First-principles data

non-crystalline InGaZnO$_{4}$, Zn atom (neighbours O at 1.91, 1.97 and 2.03 Å; H at 1.67 Å; nearest metal Ga at 3.08 Å; 1.58 Å from the defect) at an O vacancy holding one H (charge -1; as H on metal; the missing O was bonded to 2 In, 1 Ga and 1 Zn; nearest metals Zn at 1.6 Å, Ga at 2.2 Å, In at 2.4 Å, Ga at 3.1 Å and In at 3.3 Å) | r2SCAN (remark: such values missed their lab check; a learned potential made the glass; metals trap two of the electrons, and in HSE06 such forms are almost never as stable as charge +1) | ⁶⁷Zn quadrupole coupling C_Q (eQV_zz/h) 13.1 MHz | asymmetry parameter η of the electric field gradient tensor 0.58